crystal & case & functional & In–C interatomic distance [Å] & In–F distance (center to ligand) [Å] & smallest angle between In–C and In–F bonds at the same In atom [°] & ∠(C–In–F)_max [°] & F–In–F valence angle [°] \\
\hline
gaseous InMeF2⁺ & doublet, cation of: difluoro(methyl)indium & ωB97X-D3(BJ) & 2.437 & 1.874 & 100 & 101 & 158 \\